Computed values

DFT (r2SCAN) predicts that ZrRhGa2 in #63 has a permittivity at 633 nm (ε1) of 0.57 and a permittivity at 633 nm (ε2) of 17.
DFT (r2SCAN) predicts that MgV2Ru3 in P4/mmm has a states at the Fermi level of 0.44 per eV per atom.
DFT (r2SCAN) predicts that Sr2Pt4AuSn3 in #115 has an electrons per atom (filled shells, Sn 5p) of 2.9 and a band centre from the Fermi level (filled shells, Sn 5p) of -3.40 eV.
DFT (r2SCAN) predicts that MnPd5Sb in P4/mmm has a net moment of 0.7 μB/atom.
r2SCAN+rVV10 gives MnSn3Se4 in Cmmm an elastic constant (C44) of 17.6 GPa, an elastic constant (C55) of 56.7 GPa and an elastic constant (C66) of 17.8 GPa.
DFT (r2SCAN) predicts that ZrNb7 in #166 has a states at the Fermi level per eV per atom of its element (Zr 4d) of 1.52 and a states at the Fermi level per eV per atom of its element (Nb 4d) of 1.31.
DFT (r2SCAN) predicts that Zr2Cr4Si5 in #72 has a unscreened plasma energy of free electrons of 1.66 eV, a least unscreened plasma energy over polarisations of 1.07 eV, a lowest plasmon of 19.86 eV, a sunlight absorbed by an opaque piece of 47 %, a daylight through a 10 nm film of 23 % and a width of hyperbolic range of 0.00 eV.
r2SCAN+U+rVV10 shifted to the HSE06 gap predicts that Mn2VBr6 in #12 has a refractive index at 589 nm (at 35° from c) of 1.96, a refractive index at 589 nm (along b) of 2.03 and a refractive index at 589 nm (at 48° from a) of 2.03.
DFT (r2SCAN) predicts that MnFe14Co in #65 has an electrons per atom (filled shells, Mn 3d) of 5.8, a band centre from the Fermi level (filled shells, Mn 3d) of -2.08 eV, an electrons per atom (filled shells, Fe 3d) of 6.8, a band centre from the Fermi level (filled shells, Fe 3d) of -2.38 eV, an electrons per atom (filled shells, Co 3d) of 7.8 and a band centre from the Fermi level (filled shells, Co 3d) of -2.51 eV.
r2SCAN+rVV10 predicts that Y3Sb2As in #139 has an interband ε2 (0.5 eV) of 5.4, an interband ε2 (0.75 eV) of 2.7, an interband ε2 (1 eV) of 7.3, an interband ε2 (1.25 eV) of 14, an interband ε2 (1.5 eV) of 13 and an interband ε2 (2 eV) of 11.
r2SCAN+rVV10 shifted to the HSE06 gap gives Rb2CdPuS4 in #10 a refractive index at 589 nm (nearly perpendicular to the bc plane) of 2.21, a refractive index at 589 nm (at 3° from c) of 2.28 and a refractive index at 589 nm (along b) of 2.33.
DFT (r2SCAN) gives YMg2Au4Al in #166 an electrons per atom (filled shells, Y 4d) of 2.3, a band centre from the Fermi level (filled shells, Y 4d) of -2.44 eV, an electrons per atom (filled shells, Au 5d) of 9.7, a band centre from the Fermi level (filled shells, Au 5d) of -5.25 eV, an electrons per atom (filled shells, Al 3p) of 2.8 and a band centre from the Fermi level (filled shells, Al 3p) of -4.20 eV.
DFT (r2SCAN) predicts that SrMgPt in #189 has an interband ε2 (3 eV) of 7.0 and an interband ε2 (5 eV) of 3.5.
DFT (r2SCAN) gives DyAl3(BO3)4 in #155 a bulk over shear modulus of 2.26, a longitudinal sound speed of 8.62 km/s, a transverse sound speed of 4.55 km/s, a mean sound speed of 5.08 km/s, a Debye temperature of 728 K and a minimum lattice thermal conductivity of 2.3 W/(m K).
r2SCAN+U predicts that Sr3Nb2VO9 in #164 has an electron density of states mass of 1.5 m_e, an effective density of conduction states at 300 K of 4.7e+19 per cm³, a distance to the next conduction band of its spin of 0.19 eV, a hole mass of 1.9 m_e, a hole density of states mass of 5.1 m_e and an effective density of valence states at 300 K of 2.9e+20 per cm³.
DFT (r2SCAN) gives Ti5MnRu6 in #71 a volume of 14 Å³/atom.
hybrid DFT (HSE06) gives C20H23N3O6S2 in #1 a theoretical least direct gap of 1.60 eV and a theoretical band gap with spin-orbit coupling of 1.50 eV.
DFT (r2SCAN) gives NbNiPt2 in Pmmn a states at the Fermi level per eV per atom of its element (Nb 4d) of 0.51, a states at the Fermi level per eV per atom of its element (Ni 3d) of 0.67 and a states at the Fermi level per eV per atom of its element (Pt 5d) of 0.22.
r2SCAN+rVV10 gives LiGa(NH2)4 in #4 an electron mass (along b) of 0.44 m_e, an electron mass (at 18° from the normal to the bc plane) of 0.45 m_e and an electron mass (at 18° from c) of 0.51 m_e.
hybrid DFT (HSE06) gives C14H18Cl2N2Pd in #2 a theoretical least direct gap of 4.11 eV and a theoretical band gap with spin-orbit coupling of 4.07 eV.
DFT (r2SCAN) gives CaYGa in #63 a permittivity at 633 nm (ε1) of -0.28 and a permittivity at 633 nm (ε2) of 12.
DFT (r2SCAN) predicts that CaLaON in #160 has an electron mass (in the ab plane) of 0.70 m_e and an electron mass (along c) of 0.55 m_e.
DFT (r2SCAN) gives AcCd in Pm-3m an energy of formation of -0.3 eV/atom.
hybrid DFT (HSE06) predicts that LiMn3Al2O6(OH)6 in #12 has a theoretical band gap of 2.5 eV.
DFT (r2SCAN) predicts that YRh2Al2 in #129 has an energy of formation of -1.0 eV/atom.
DFT (r2SCAN) predicts that LiInRh4O8 in #216 has an electron density of states mass of 1.1 m_e, an effective density of conduction states at 300 K of 2.9e+19 per cm³, a distance to the next conduction band of 0.83 eV, a hole mass of 3.4 m_e, a hole density of states mass of 9.2 m_e and an effective density of valence states at 300 K of 7e+20 per cm³.
DFT (r2SCAN) predicts that CaMgZn11 in #12 has a volume of 16 Å³/atom.
DFT (r2SCAN) predicts that Ag2MnInS4 in I-4 has a bulk modulus of 61 GPa.
DFT (r2SCAN) predicts that Sr2Ir3PtGa4 in #115 has a plasma frequency of 3.83 eV, a rms Fermi velocity of 5.37 ×10⁵ m/s, a resistivity times mean free path of 18.6 ×10⁻¹⁶ Ω m², a lowest plasma frequency of 3.09 eV, a highest plasma frequency of 4.15 eV and a resistivity times mean free path along best axis of 15.6 ×10⁻¹⁶ Ω m².
DFT (r2SCAN) gives Ti2TaIn in #123 a wavelength (dip in reflectance) of 410 nm and a reflectance (dip in reflectance) of 46 %.
DFT (r2SCAN) gives K2Ga4O7 in #162 an electron mass (in the ab plane) of 0.31 m_e and an electron mass (along c) of 0.37 m_e.
r2SCAN+rVV10 predicts that UTe2Br in #12 has a band centre from the Fermi level (filled shells, Te 5p) of -2.24 eV, an electrons per atom (filled shells, Br 4p) of 5.2 and a band centre from the Fermi level (filled shells, Br 4p) of -3.80 eV.